First-principles data

Task: estimate the RPBE on rescaled r2SCAN geometries result for an additional S atom in a-Ti35Si22N43 (mean of the supercells, without zero-point correction) (remark: not checked against measurements; a site's energy may be too low, if the glass itself settled; a most stable site has a host atom moved to another place, and a lower one may have been missed; the glass itself settled at a site, which makes this unsure; the glass itself settled at a saddle, which makes this unsure; for H in metallic glasses such barriers are mostly above the measured ones; a learned potential made the glass).
Answer: diffusion activation energy 3.21 eV

Task: estimate the RPBE on rescaled r2SCAN geometries result for an additional O atom in a-Ti42Si8N50 (mean of the supercells, without zero-point correction) (remark: not checked against measurements; the glass itself settled at a site, which makes this unsure; a saddle's energy may be too low, if the glass itself settled; a most stable site has a host atom moved to another place, and a lower one may have been missed; for H in metallic glasses such barriers are mostly above the measured ones; a learned potential made the glass).
Answer: diffusion activation energy 2.92 eV

Q: What does RPBE on rescaled r2SCAN geometries give for an additional S atom in a-Ta2N (in one cell, at the highest saddle of the easiest endless path, with nearby atoms Ta 2.23, Ta 2.26, Ta 2.30, Ta 2.53, Ta 2.68 Å away, without zero-point energy) (remark: not checked against measurements; a most stable site has a host atom moved to another place, and a lower one may have been missed; for H in metallic glasses such barriers are mostly above the measured ones; a learned potential made the glass)?
A: The diffusion activation energy is 4.41 eV.

Task: estimate the r2SCAN meta-GGA result for an additional Cl atom in a-TaC (mean of the supercells, without zero-point correction) (remark: not checked against measurements; a site's energy may be too low, if the glass itself settled; a most stable site has a host atom moved to another place, and a lower one may have been missed; an unconverged hop may be higher; leaves out a cell with no converged saddle; for H in metallic glasses such barriers are mostly above the measured ones; a learned potential made the glass).
Answer: diffusion activation energy 3.91 eV